Crystal	Space group	System	Method	Remark	ΔE$_{sub}$ [eV]
Ba$_{2}$V$_{3}$O$_{9}$	P2$_{1}$, no. 4	Ge$_{\mathrm{O}}$ center (site 7 of 9), 1 in 18	r2SCAN meta-GGA	doubtful	6.3
SrSi$_{7}$P$_{10}$	P1, no. 1	Se$_{\mathrm{P}}$ center (site 3 of 10), 1 in 20	r2SCAN meta-GGA	-	0.8
Sc$_{4}$Ru$_{2}$GaSn	R$\bar{3}$m, no. 166	As$_{\mathrm{Sn}}$ center, 1 in 4	mBEEF	doubtful: it includes the strain energy of another functional's geometry	-0.5
Pd2Ge	I4/mmm	Bi substituting for Ge, 1 in 8	HSE06 hybrid DFT	-	1.3
ordered GaP$_{0.25}$As$_{0.75}$	Cm, no. 8	C$_{\mathrm{As}}$ center (site 6 of 6), 1 in 12	HSE06 hybrid DFT	-	3.2
K$_{2}$BaTa$_{3}$O$_{9}$	P$\bar{3}$m1, no. 164	Zr$_{\mathrm{Ta}}$ center (site 2 of 2), 1 in 6	rMS-RPBEl	doubtful: it includes the strain energy of another functional's geometry	-2.2
tantalum disulfide	R$\bar{3}$m, no. 166	Au$_{\mathrm{Ta}}$ center, 1 in 8	PET-OMAD-S (machine-learned potential)	doubtful: it includes the strain energy of another functional's geometry	4.5
gold difluoride	Cmce, no. 64	Cu$_{\mathrm{Au}}$ center, 1 in 8	r2SCAN meta-GGA	doubtful: it includes the strain energy of another functional's geometry	-2.8